DFT results

* lone Ru adatom on the Ge-alloyed Mo(110) surface, with Ge in 25% of top-layer sites: transition-state theory on PBEsol with r2SCAN+rVV10's prefactor (remark: not checked against measurements; the added element's arrangement is assumed; the prefactor is assumed, and may be tenfold off) rate constant kex(25 °C) per path for exchange with a surface atom 130000 s⁻¹, rate constant kex(100 °C) per path for exchange with a surface atom 3.5e+06 s⁻¹, rate constant kex(250 °C) per path for exchange with a surface atom 1.5e+08 s⁻¹, rate constant kex(400 °C) per path for exchange with a surface atom 1.2e+09 s⁻¹
* a single W adatom on Cu(100) under 3% of biaxial tension: transition-state theory on RPBE with r2SCAN+rVV10's prefactor (remark: not checked against measurements; the adatom is metastable, as it's lower once it enters or rearranges the surface; functionals disagree on its spin; the prefactor is assumed, and may be tenfold off) rate constant kex(25 °C) per path for exchange with a surface atom 1.2e+09 s⁻¹, rate constant kex(100 °C) per path for exchange with a surface atom 5.3e+09 s⁻¹, rate constant kex(250 °C) per path for exchange with a surface atom 3e+10 s⁻¹, rate constant kex(400 °C) per path for exchange with a surface atom 7.9e+10 s⁻¹